Task: estimate the r²SCAN result for MgZn2Te3 (P31m) (remark: without LO-TO splitting).
Answer: highest zone-center phonon 259 cm-1

Task: estimate the optPBE-vdW result for GaB4P4Sb (Imm2, No. 44).
Answer: density of states within about 0.2 eV of the Fermi level 0.026 states/eV per atom

Task: estimate the HSE06 result for VMoB4 (Immm, No. 71).
Answer: formation energy -0.5 eV/atom

Task: estimate the PBEsol result for SnPd2Ca (R-3m, No. 166) (uniaxially strained by +3% along [1-100]).
Answer: density of states within about 0.2 eV of the Fermi level 0.492 states/eV per atom, mean Fermi velocity 6.988 10⁵ m/s, energy relative to the unstrained cell 5.440 meV/atom and uniaxial stress, positive in tension 2.971 GPa